When PtSbS (P213) is calculated with r²SCAN, the average volume per atom is 20.3 Å3/atom.